First-principles data

## Al on the Si site at the coincidence interface between tetragonal MoSi2(110) and Ti-terminated TiN(111), most stable site, solute coverage 1 atom per 0.71 nm², 4:9 coincidence cell, 0.1° rotation, TiN strained 0.9% and 0.6%
DFT (r2SCAN) results
remark: an idealized interface, with no sites tried inside the TiN
Al solute Voronoi volume: 14.5 Å3